Calculated properties

r2SCAN ΔSCF on HSE06 geometries predicts that an O atom (bonded to 1 H at 0.99 Å and 2 In at 2.08 to 2.14 Å; bonded to the added H; 1.0 Å into the amorphous InGaZnO4 from the interface) at a Ga vacancy with added 2 H (charge -1; 2.4 Å into the amorphous InGaZnO4 from the interface) in a stack of bilayer of a-SiO2 on top of a-InGaZnO4 (remark: atoms' shifts narrowly missed their lab check; one small model of the interface; includes a wider rearrangement of the stack; atoms move off their sites) has a core-level O 1s binding-energy shift (relative to the same atom without the defect) of 0.90 eV.
LAK on r2SCAN geometries predicts that Zn-substituted InSb (F-43m, 1.56% Zn occupancy on the In site, 2.3×10²⁰ cm⁻³) (periodic array of neutral dopants, at the undoped r2SCAN+rVV10 lattice, no spin-orbit coupling) (remark: the same calculation in HSE06 missed its lab check) has a rise of the absorption edge of 0.261 eV, an optical effective mass of the holes of 0.374 m_e and a unscreened plasma energy of 0.911 eV.
LAK on r2SCAN geometries gives a Zn atom (bonded to 4 O; 2.28 Å from the defect) at interstitial H (charge +1; as a hydroxyl; nearest metals Zn at 2.3 Å, Ga at 2.5 Å, Zn at 2.5 Å, In at 2.7 Å and Ga at 2.9 Å) in amorphous In-Ga-Zn oxide (In:Ga:Zn = 2:1:2) (remark: such values missed their lab check; a learned potential made the glass) a quadrupole coupling C_Q of ⁶⁷Zn of 25.3 MHz.
DFT (r2SCAN) predicts that an O atom (bonded to 1 In and 3 Zn; 2.90 Å from the defect) at an O vacancy (charge +2; the missing O was bonded to 1 In and 2 Zn; nearest metals Zn at 2.1 Å, Zn at 2.1 Å, In at 2.5 Å, In at 3.4 Å and Zn at 3.5 Å) in amorphous In-Zn oxide (In:Zn = 1:1) (remark: such values missed their lab check; a learned potential made the glass) has a quadrupole coupling C_Q of ¹⁷O of -2.37 MHz and a field-gradient asymmetry η of 0.55.
binary-encounter-Bethe (BEB) theory on G0W0 levels//ωB97X-D3(BJ) gives gaseous ClO3 (name: chlorine trioxide) (remark: not checked against measurements) an electron-impact ionization rate coefficient (Maxwellian electrons, kT = 2 eV) of 3.9e-17 m³/s, an electron-impact ionization rate coefficient (Maxwellian electrons, kT = 3 eV) of 5e-16 m³/s, an electron-impact ionization rate coefficient (Maxwellian electrons, kT = 5 eV) of 4.7e-15 m³/s and an electron-impact ionization rate coefficient (Maxwellian electrons, kT = 10 eV) of 3.3e-14 m³/s.
HSE06 (relaxed in HSE06) gives substitutional F on the O site in amorphous In-Ga-O (In:Ga = 1:2) (at an O site originally bonded to Ga at 1.84 Å, Ga at 1.88 Å, In at 2.17 Å) (remark: a learned potential made the glass; not checked against measurements; one site in one model) a Fermi level, counted upwards from the conduction band minimum, at which the ion takes two electrons and parts into a neutral O vacancy and a distant ion (charge +1) of 0.41 eV.
G0W0@ωB97X-D3(BJ)//ωB97X-D3(BJ) gives gaseous BHBr (name: bromohydridoboron) (remark: not checked against measurements) a binding energy of occupied level 7 (counted from the highest, with levels of like energy grouped) of 17.4 eV and a binding energy of occupied level 8 (counted from the highest, with levels of like energy grouped) of 25.2 eV.
PBEsol + non-self-consistent spin-orbit coupling on rescaled r2SCAN geometries gives a freestanding 0.73 nm (110) film of Si1 Ta2 in No. 140 (7 atomic layers, both faces Ta-terminated and cut 0.75 Å above the next Si layer, 300 K, current along [1-1-1]) (remark: not checked against measurements) a ballistic conductance per width (Fermi level shifted by -0.2 eV) of 5.63 G₀/nm, a ballistic conductance per width (Fermi level shifted by -0.1 eV) of 4.36 G₀/nm, a ballistic conductance per width (Fermi level shifted by +0.1 eV) of 5.08 G₀/nm and a ballistic conductance per width (Fermi level shifted by +0.2 eV) of 5.12 G₀/nm.
PBEsol on r2SCAN geometries gives Os solute in C1 Ta2 in No. 164 (rich limits set by the pure elements or spontaneous vacancies, ignoring other compounds) (remark: the same calculation in r2SCAN missed its lab check) an equilibrium activation energy of diffusion by Ta vacancies, from its most stable site (Ta-rich) of 8.56 eV and an equilibrium activation energy of diffusion by Ta vacancies, from its most stable site (C-rich) of 7.56 eV.
DFT (r2SCAN) predicts that a Ga atom (bonded to 4 O; 3.85 Å from the defect) at an O vacancy with one H 3.9 Å away (charge -1; as H on metal; the missing O was bonded to 2 Ga and 1 Zn; the metals nearest to the vacant site are Ga at 1.3 Å, Ga at 2.1 Å, In at 2.1 Å, Ga at 3.3 Å and Ga at 3.4 Å) in amorphous In-Ga-Zn oxide (In:Ga:Zn = 1:2:1) (remark: such values missed their lab check; a learned potential made the glass; metals trap two of the electrons, and in HSE06 such forms are almost never as stable as charge +1) has a quadrupole coupling C_Q of ⁷¹Ga of 11.3 MHz and a field-gradient asymmetry η of 0.65.
r2SCAN with a full core hole predicts that an O atom (neighbours Ga at 1.85 Å (which has 4 O), Ga at 1.91 Å (5 O), Ga at 2.00 Å (5 O)) in gallium zinc oxide (amorphous, 5 Ga per 1 Zn) (defect-free, quenched sample 4, 1 eV broadening, energy scale calibrated to ZnO's measured peak) (remark: such values missed their lab check; a learned potential made the glass) has an onset of the O K-edge absorption (where the cross-section reaches 0.25 Mb) of 532.95 eV, a centroid of the O K-edge absorption (over 528 to 548 eV) of 538.76 eV, a peak energy of the O K-edge absorption (1st of 3 peaks) of 534.8 eV, a peak energy of the O K-edge absorption (2nd of 3 peaks) of 538.8 eV and a peak energy of the O K-edge absorption (3rd of 3 peaks) of 541.4 eV.
HISS gives a tungsten vacancy near the interface of amorphous HfO2 on monolayer WSe2 (3.2 Å into the monolayer WSe2 from interface 1, at a site bonded to 6 Se) (remark: one site in one model; a metastable level in HSE06; the carrier is trapped on other atoms nearby; the defect moves or rebonds away from this site; the same calculation in HSE06 missed its lab check) a transition level above valence band of monolayer WSe2 (+1/0) of 0.79 eV and a transition level above valence band of monolayer WSe2 (0/-1) of 0.55 eV.
DFT (r2SCAN) gives an O atom (bonded to 3 In at 2.11 Å) in amorphous In2O3 (defect-free, quenched sample 6) (remark: such values missed their lab check; a learned potential made the glass) a quadrupole coupling C_Q of ¹⁷O of 5.98 MHz and a field-gradient asymmetry η of 0.40.
r2SCAN+rVV10 gives the Rh_3 cluster on Mo(110) with a 1/2 ML (2×1) O overlayer in threefold hollows (lowest form found, including any reaction with the surface) (remark: this method missed its lab check; may include a change of the surface itself; it reacts with the surface, and a lower structure may well be missing) a binding energy per atom against isolated adatoms (positive if bound) of 0.40 eV.
optB88-vdW//rev-vdW-DF2 gives loss of one F atom from adsorbed AlHF to the surface, forming AlH* and F*, on Al-terminated NiAl(100) (remark: the same calculation in rev-vdW-DF2 missed its lab check) an activation barrier from the adsorbed reactant of 0.44 eV.
RPBE//r2SCAN+rVV10 gives the etch reaction NiF2(s) + 2 CH3OH(g) → Ni(OCH3)2(g) + 2 HF(g) of bulk solid phase of NiF2 in P42/mnm (remark: only r2SCAN+rVV10 has a lab check's verdict) an overall reaction energy per atom removed of 1.71 eV.
PBEsol on r2SCAN+rVV10 geometries gives the TiN/o-HfO2/TiN stack in short circuit ((001)-oriented Pca2_1 film, Ti-terminated (111) electrodes) (8 cation planes thick, rock-salt TiN strained to fit the film, abrupt single-domain model, polarization counted from cubic fluorite, with 1/2 O added and 1/2 H added for each outermost cation at its top interface) (remark: not checked against measurements; such voltages were far off in lab checks, mostly with the wrong sign) a built-in voltage (top electron barrier minus bottom, at zero displacement field) of -0.02 V.
hybrid DFT (HSE06) predicts that a Zn substitutional on Ga neighboring a Sc substitutional on Ga in hexagonal GaN (charge 0, spin 1/2, about Cs symmetry, nucleus: Ga with 4 N at 1.93 to 1.96 Å, 1.95 Å from the atom with the most spin, mean of 2 alike) has a quadrupole coupling eQVzz/h of ⁶⁹Ga of 13.7 MHz, a field-gradient asymmetry η of 0.40, a net spin on the atom (in its Voronoi cell) of -0.005 electrons, a net s spin on the atom (in its PAW sphere) of -0.005 electrons, a net p spin on the atom (in its PAW sphere) of -0.007 electrons and a net d spin on the atom (in its PAW sphere) of 0.008 electrons.
LAK on r2SCAN geometries gives an O atom (bonded to 1 In, 1 Ga and 1 Zn; 3.21 Å from the defect) at interstitial H (charge +1; as a hydroxyl; nearest metals Ga at 2.6 Å, In at 2.7 Å, In at 2.7 Å, Zn at 3.2 Å and Ga at 3.2 Å) in In-Ga-Zn oxide (amorphous, 2:3:1 metal atomic ratio) (remark: such values missed their lab check; a learned potential made the glass; includes a lasting rearrangement of the glass; the sign means little, as η is near 1) a quadrupole coupling C_Q of ¹⁷O of -2.16 MHz.
ωB97M-V/SMD//B3LYP-D4 predicts that the aqueous cleavage of the Zn-O bond of Zn(OH)(H2O)2-OSn(OH)3 (a cluster model of an oxide of In, Ga, Zn or Sn, such as IGZO or ITO) by H3PO4 (3 further explicit waters, etchant at 1 mol/L, a path on which the metal first binds the new group) (remark: this method missed its lab check; the change with temperature is unreliable; the metal has fewer neighbors than in many solids, so may react far more easily than its film; the metal may hold too few waters; ωB97M-V's barriers on metals are below measured ones; forms with a further bridge, which can be much lower, were left out) has a Gibbs energy barrier at 80 °C (largest rise from the reactants or any minimum reached first) of 16.5 kJ/mol.
DFT (r2SCAN) gives a Zn atom (neighbours O at 1.88, 1.93 and 1.98 Å; nearest metal Ga at 2.66 Å; 4.66 Å from the defect) with the most spin in its sphere at an O vacancy holding one H (charge 0; as H on metal; the missing O was bonded to 2 Ga and 1 Zn; nearest metals Ga at 1.7 Å, Zn at 2.0 Å, Ga at 2.3 Å, Zn at 3.2 Å and Ga at 3.3 Å) in In-Ga-Zn oxide (amorphous, 1:3:6 metal atomic ratio) (remark: not checked against measurements; a learned potential made the glass; the isotropic part lacks core polarization; this form is never the stable one in HSE06) an isotropic ⁶⁷Zn hyperfine coupling of 307 MHz, a principal ⁶⁷Zn hyperfine value (smallest in size) of 293 MHz, a principal ⁶⁷Zn hyperfine value (middle in size) of 294 MHz and a principal ⁶⁷Zn hyperfine value (largest in size) of 334 MHz.
r2SCAN+rVV10 on rev-vdW-DF2 geometries gives an ordered monolayer of the carboxylic acid C9H18O2 (R-COOH → RCOO* + ½ H2, R = octyl) on clean platinum (111) surface (5 molecules per nm², 1 per cell) (remark: this kind of calculation missed its lab check; such changes were mostly too negative) a change in work function on coating of -2.21 eV.
DFT (r2SCAN) predicts that an extra V atom in amorphous TaB2 (relaxed from the largest voids, mean over sites) (remark: a learned potential made the glass) has a Bader charge of V (at rest) of 1.02 e, a Bader volume of V (at rest) of 8.9 Å³, a magnetic moment of V (at rest) of 0 μB and a distance from V to its nearest atom (at rest) of 2.11 Å.
hybrid DFT (HSE06) predicts that the Ga vacancy neighboring an In substitutional on Ga in monoclinic Ga2O3 (charge -2, spin 1/2, on the Ga site with 4 O at a mean 1.84 Å and the Ga site with 6 O at a mean 2.00 Å, about Cs symmetry, nucleus: O with 4 Ga at 1.87 to 2.10 Å, 2.72 Å from the atom with the most spin, mean of 2 alike) has a principal ¹⁷O hyperfine value (smallest in size) of 0.71 MHz, a principal ¹⁷O hyperfine value (middle in size) of 0.83 MHz, a principal ¹⁷O hyperfine value (largest in size) of -14.3 MHz and a core-polarization part of the isotropic ¹⁷O hyperfine coupling of 3.93 MHz.